Computed values

According to r²SCAN+rVV10, Ti4GaC2 [P63/mmc] has a mean imaginary relative permittivity ε″ due to interband transitions in the 800–2500 nm range of 34.0, a mean absorption cross section per unit volume of a small sphere in water at wavelengths from 700 to 1350 nm of 5.4 μm² per μm³ and a mean absorption cross section per unit volume of a small sphere in water at wavelengths from 400 to 700 nm of 14.9 μm² per μm³.